Simulation summary

We ran r²SCAN on Na6CuF8 [I4/mmm] and found that its mn* parallel to the (001) plane is 12 m_0.
We ran r²SCAN on Pb3Si2B6O16 [P-1] and found that its effective electron mass at 16° to the [11−1] direction is 0.75 m_0, its effective electron mass at 11° to the [111] direction is 1.2 m_0 and its effective electron mass at 12° to the [1−10] direction is 1.5 m_0.
We ran r²SCAN on Bi2O2(SeO4) [Ccce, #68] and found that its me*[001] is 0.35 m_0, its electron effective mass along a is 0.36 m_0 and its electron effective mass me* along the b direction is 2.8 m_0.
When NaFe2I2Br6 [P-1, #2] is calculated with r²SCAN+U+rVV10, the electron effective mass along a is 0.56 m_0 and the effective electron mass at 16° to the [111] direction is 46 m_0.